vdW-DF3-opt2 gives the (10-11) face of trigonal strontium osmium oxide SrOs₂O₆ in P-31m (6.8 Å film) a calculated band gap Eg of 0.17 eV.
HSE06 hybrid DFT predicts that the (100) face of tetragonal CaCu₂Al₂ intermetallic in I4/mmm (6.2 Å film) has a calculated band gap Eg of 0.00 eV.
HISS predicts that the (100) surface of MnFe2Ni in I4/mmm (3.5 Å film) has a calculated band gap Eg of 0.00 eV.
r2SCAN+D3(BJ)-ATM predicts that the (11-20) surface of Ba4SiGe in R-3m (11.1 Å film) has a calculated band gap Eg of 0.15 eV.
SG4 gives triclinic SrAu₂SiTe₃Se in P1 a calculated band gap Eg of 0.32 eV.
DFT-LDA gives the (010) face of monoclinic dipotassium ditungstate in P2₁/c (13.7 Å film) a calculated band gap Eg of 2.10 eV.
HSE06 hybrid DFT gives hexagonal sodium iron hydride NaFeH₃ in P6₃/mmc (remark: doubtful: the run may have ended in a false, metastable or unconverged electronic or spin state) a calculated band gap Eg of 0.00 eV.
Experiment gives TiB2 (P6/mmm) a band gap of 0 eV (a metal, no gap). HSE06 hybrid DFT gives hexagonal titanium diboride a calculated band gap Eg of 0.00 eV.